Calculated properties

We ran r2SCAN+rVV10 on the removal of one surface atom as SiCl3(g) on H-terminated Si(111) (one H per top Si atom) with 2.6 HCl per nm² adsorbed (A = 1.15 nm² per surface cell) (remark: not checked against measurements; a rebuilt layer, which a real surface needn't reach; an upper bound) and found that its minimum removal energy over the sites sampled, any ligands coming from the surface is 3.09 eV.
We ran rev-vdW-DF2//r2SCAN+rVV10 on the removal of one surface atom as SiH2(g) on Si$_{0.5}$Ge$_{0.5}$(100)-(2×1) with one H per dimer atom, after adsorption of 1.6 HCl per nm² (A = 1.23 nm² per surface cell) (remark: not checked against measurements; a rebuilt layer, which a real surface needn't reach; an upper bound; one random arrangement of the alloy) and found that its minimum removal energy over the sites sampled, any ligands coming from the surface is 3.97 eV.
We ran rev-vdW-DF2//r2SCAN+rVV10 on the removal of one surface atom as ZnF2(g) on initially bare amorphous InGaZnO4, after replacing 0.9 O per nm² by 2 F each (1.16 nm² cell) (remark: not checked against measurements; an upper bound; one patch of a glass that a learned potential made) and found that its minimum removal energy over the sites sampled, any ligands coming from the surface is 4.16 eV.
When the removal of one surface atom as Al(g) on initially clean Al(110) after adsorption of 26.7 F atoms per nm² (A = 0.90 nm² per surface cell) is calculated with rev-vdW-DF2//r2SCAN+rVV10 (remark: not checked against measurements; a rebuilt layer, which a real surface needn't reach; an upper bound), the minimum removal energy over the sites sampled, any ligands coming from the surface is 4.11 eV.